Simulation summary

According to r2SCAN-D4//ωB97X-D3(BJ), the gas-phase dissociative ionization e⁻ + SnH3(OH) → SnH3⁺ + OH + 2 e⁻ (remark: not checked against measurements) has a thermodynamic threshold (T = 0 K) of 11.44 eV.
According to B2GP-PLYP-D3(BJ)//ωB97X-D3(BJ), the ionizing electron–molecule collision e + Cu(OAc) → OAc + Cu⁺ + 2e in the gas phase (remark: not checked against measurements) has a thermodynamic threshold (T = 0 K) of 11.24 eV.
According to B2GP-PLYP-D3(BJ)//ωB97X-D3(BJ), dissociative electron ionization of gaseous TeO2(OH)2 to OH, rearranged TeO2(OH)⁺ and 2e⁻ (remark: not checked against measurements) has a thermodynamic threshold (T = 0 K) of 12.12 eV.
At the r2SCAN-D4//ωB97X-D3(BJ) level, the gas-phase dissociative ionization e⁻ + BMe2(PH3) → BMe(PH3)⁺ (rearranged) + CH3 + 2 e⁻ (remark: not checked against measurements; a structure keeps a stray imaginary mode) shows a thermodynamic threshold (T = 0 K) of 9.59 eV.
At the PBE0-D3(BJ)//ωB97X-D3(BJ) level, the gas-phase ion-pair formation e⁻ + Si(iPr)Cl2 → SiCl2⁻ + iPr⁺ + e⁻ (remark: not checked against measurements) shows a thermodynamic threshold (T = 0 K) of 7.91 eV.
At the ωB97M-V//ωB97X-D3(BJ) level, the gas-phase dissociative ionization e⁻ + TiCp2Me2 → TiCpMe2⁺ + Cp + 2 e⁻ (remark: not checked against measurements) shows a thermodynamic threshold (T = 0 K) of 9.83 eV.
According to r2SCAN-D4//ωB97X-D3(BJ), dissociative ionization of gaseous YBr2(NH2) into YBr(NH2) + Br⁺ + 2 e⁻ by electron impact (remark: not checked against measurements) has a thermodynamic threshold (T = 0 K) of 16.62 eV.
At the PBE0-D3(BJ)//ωB97X-D3(BJ) level, the gas-phase dissociative electron attachment e⁻ + SbEt → Sb⁻ + C2H5 (remark: not checked against measurements) shows a thermodynamic threshold (T = 0 K) of 0.88 eV.